Calculations on WMoO6 (space group R3m) with AM05 (remark: doubtful: it includes the strain energy of another functional's geometry) yield a formation enthalpy of -1.97 eV per atom.

Calculations on Rb2CdF2I2 (space group #139) ((001) plane strained biaxially by -0.5%) with PBEsol+D3(BJ) yield a calculated lowest direct bandgap of 2.480 eV.

With rVV10, we obtain for HgAlSF (space group #156) (remark: doubtful) a hole effective mass (harmonic mean over directions) of 0.706 m_0.

With DFT-HSE06, we obtain for Zr6WPt (space group I4/mmm) a mean atomic volume of 20.7 Å3/atom.

Calculations on Sr3BPO3 (space group #194) (with the lattice vectors of Ba3BPO3) with mBJ yield a calculated bandgap of 3.01 eV.

Calculations on TaVWSi6 (space group #42) with HSE12s yield a calculated bandgap of 0.00 eV.

With PET-OMAD-S (machine-learned potential), we obtain for Hg3Zn5S5Se3 (space group P3m1) (+2.4% biaxial strain in the (0001) plane) a wavenumber of the lowest-lying optical phonon at the Brillouin zone centre (negative if imaginary) of 16.54 cm^-1.

Calculations on TiPdAu2 (space group #59) with DFT-r2SCAN yield an a-axis lattice constant of 4.730 Å, a cell parameter along the b axis of 5.483 Å, a c lattice constant of 4.970 Å, a theoretical density of 14.12 g/cm³ and a nearest-neighbor distance averaged over all atoms of 2.736 Å.